Simulation summary

Q: What does PET-MAD-S 1.6 (machine-learned potential) give for a V_Hf⁰ center (site 3 of 3) in Hf5NbC6 (P-3m1, No. 164) (48-atom cell, from the pure elements)?
A: The formation energy E_f is 8.20 eV.

Task: estimate the LAK result for a C_i⁰ center in SbAs (antimony arsenide) (R3m, No. 160) (32-atom cell, As-rich) (remark: doubtful: it includes the strain energy of another functional's geometry).
Answer: formation energy E_f 3.60 eV

Q: What does vdW-DF2 give for a V_S⁰ center (site 1 of 3) in ordered Hf0.75Ti0.25S2 (P2/m, No. 10) (24-atom cell, from the pure elements) (remark: doubtful: it includes the strain energy of another functional's geometry)?
A: The formation energy E_f is 3.11 eV.

Q: What does DFT (PBEsol) give for a Hf_Zr⁰ center in HfZrCN (R-3m, No. 166) (32-atom cell, from the pure elements)?
A: The formation energy E_f is -0.14 eV.

Q: What does TPSS give for a C_Al⁰ center (4-fold site) in rhombohedral tetraaluminium tricarbide (R-3m, No. 166) (under -1.5% of biaxial strain in the (0001) plane, 28-atom cell, C-rich) (remark: doubtful: it includes the strain energy of another functional's geometry)?
A: The formation energy E_f is 4.69 eV.

Task: estimate the DFT (PBEsol) result for a H_i⁰ center in ordered Mg0.25Zn0.75O (P3m1, No. 156) (32-atom cell, from the pure elements).
Answer: formation energy E_f 1.20 eV

Q: What does DFT (PBE) give for a V_Al⁰ center in BiFe2AlO6 (R3, No. 146) (40-atom cell, from the pure elements) (remark: doubtful)?
A: The formation energy E_f is 6.68 eV.

Q: What does DFT (r2SCAN) give for a V_Al⁰ center (site 1 of 6) in Al6N5P (Cm, No. 8) (36-atom cell, from the pure elements)?
A: The formation energy E_f is 2.02 eV.

Task: estimate the optB88-vdW result for a neutral S vacancy (site 4 of 4) in Hf2S2TeSe (P3m1) (36-atom cell, from the pure elements) (remark: doubtful: it includes the strain energy of another functional's geometry).
Answer: formation energy E_f 4.70 eV

Task: estimate the DFT (PBEsol) result for a V_N⁰ center (next to 3 Ta and 3 Ti) in TiTaNb2N4 (P3m1, No. 156) (under +1.5% of biaxial strain in the (0001) plane, 32-atom cell, from the pure elements).
Answer: formation energy E_f 3.12 eV

Q: What does SCAN give for a V_Si⁰ center (site 5 of 5) in CSi5 (P3m1, No. 156) (24-atom cell, Si-rich) (remark: doubtful: it includes the strain energy of another functional's geometry)?
A: The formation energy E_f is 2.91 eV.

Task: estimate the PET-MAD-S 1.6 (machine-learned potential) result for a neutral As-on-Ru antisite in RuAsP (Pmn21) (24-atom cell, from the pure elements).
Answer: formation energy E_f 3.62 eV

Q: What does MACE-MPA-0 (machine-learned potential) give for a V_Ti⁰ center in TiPtSe4 (P-3m1, No. 164) (24-atom cell, from the pure elements) (remark: doubtful: it includes the strain energy of another functional's geometry)?
A: The formation energy E_f is 4.17 eV.

Task: estimate the DFT-LDA result for an Au_Ag⁰ center in AuAg (R-3m, No. 166) (32-atom cell, Au-rich) (remark: doubtful: it includes the strain energy of another functional's geometry).
Answer: formation energy E_f 0.02 eV

Q: What does RPBE give for a Vac_V⁰ center in β-manganese(II) pyrovanadate (C2/m, No. 12) (33-atom cell, from the pure elements) (remark: not the ground state; doubtful: it includes the strain energy of another functional's geometry)?
A: The formation energy E_f is 6.79 eV.

Q: What does DFT (PBE) give for a V_Ge⁰ center (next to 2 Ge and 2 Si) in ordered Si0.5Ge0.5 (Amm2, No. 38) (under -1.2% of biaxial strain in the (100) plane ({110} on the underlying cubic axes), 32-atom cell, Ge-rich)?
A: The formation energy E_f is 2.78 eV.

Task: estimate the SevenNet-l3i5 (machine-learned potential) result for an O_i⁰ center in HfTiSi2O8 (Cmmm, No. 65) (24-atom cell, from the pure elements).
Answer: formation energy E_f 1.60 eV

Q: What does DFT (PBEsol) give for a V_Zr⁰ center in ZrOSe (P4/nmm, No. 129) (24-atom cell, from the pure elements)?
A: The formation energy E_f is 8.13 eV.

Task: estimate the DFT (PBE) result for a V_Cu⁰ center (11-fold site) in LaPdCu4 (R3m, No. 160) (24-atom cell, from the pure elements) (remark: doubtful: it includes the strain energy of another functional's geometry).
Answer: formation energy E_f 0.53 eV

Task: estimate the DFT (PBE) result for a V_In⁰ center (next to 2 Ag and 2 As) in Ag2In2AsBr (Pmn21, No. 31) (24-atom cell, from the pure elements) (remark: doubtful: it includes the strain energy of another functional's geometry).
Answer: formation energy E_f 0.06 eV

Q: What does rSCAN give for a V_Zr⁰ center (site 2 of 2) in ordered Hf0.25Zr0.75O2 (Amm2, No. 38) (24-atom cell, from the pure elements) (remark: doubtful: it includes the strain energy of another functional's geometry)?
A: The formation energy E_f is 18.64 eV.

Task: estimate the MACE-MPA-0 (machine-learned potential) result for a V_H⁰ center (14-fold site) in La2H5 (I41/amd, No. 141) (28-atom cell, La-rich).
Answer: formation energy E_f -0.36 eV

Q: What does DFT-LDA give for a neutral Se-on-Sn antisite (next to 3 S and 3 Se) in HfSn2S4Se2 (P3m1) (36-atom cell, from the pure elements)?
A: The formation energy E_f is 1.61 eV.

Q: What does DFT (PBE) give for a H_i⁰ center in ordered Sn0.75Ge0.25O2 (Cmmm, No. 65) (24-atom cell, from the pure elements) (remark: doubtful: it includes the strain energy of another functional's geometry)?
A: The formation energy E_f is 0.83 eV.